compound & symmetry & case & functional & result \\
\hline
Sr$_{3}$Al(BO$_{3}$)$_{3}$ & R-3, No. 148 & - & the Bethe-Salpeter equation (on r2SCAN's bands) & E$_{b}$^BSE (lowest singlet exciton) 1.395 eV; energy of the first bright exciton relative to the lowest singlet exciton 785 meV; E(first non-dark singlet) − E(S$_{1}$) 6 meV; total oscillator strength f$_{tot}$ of the first bright exciton 0.18 per nm³; polarization-maximized oscillator strength of the lowest bright excitonic transition 0.5 per nm³; exciton singlet–triplet splitting 154.2 meV \\
Ag$_{2}$BiIClF$_{3}$ & P-1, No. 2 & - & the Bethe-Salpeter equation (on r2SCAN's bands) & E$_{b}$^BSE (lowest singlet exciton) 0.499 eV; energy of the first bright exciton relative to the lowest singlet exciton 0.000 meV; E(first non-dark singlet) − E(S$_{1}$) 0.000 meV; total oscillator strength f$_{tot}$ of the first bright exciton 0.47 per nm³; polarization-maximized oscillator strength of the lowest bright excitonic transition 1.4 per nm³ \\
BaSrSi$_{2}$N$_{4}$ & Pbcm, No. 57 & gap: HSE06 & the Bethe-Salpeter equation (on r2SCAN's bands) & E$_{b}$^BSE (lowest singlet exciton) 0.414 eV; exciton singlet–triplet splitting 70.5 meV \\
GdFeO3-type NaPaO$_{3}$ & - & gap: HSE06 & the Bethe-Salpeter equation (on r2SCAN's bands) & E$_{b}$^BSE (lowest singlet exciton) 0.918 eV; E(first non-dark singlet) − E(S$_{1}$) 333 meV; exciton singlet–triplet splitting 223.8 meV \\